First-principles data

## MgGaI3 [R-3]
HSE06 results
theoretical E_gap: 3.12 eV

## Ca3AsN [P63/mmc]
r2SCAN+rVV10 results
frequency of the lowest-lying optical mode: 35 1/cm
highest zone-centre vibrational frequency including the LO shift: 647 1/cm
total bandwidth of hyperbolic dispersion: 237 1/cm